1. C12H16Cl4N2Pd (C2/m): HSE theoretical band gap 3.50 eV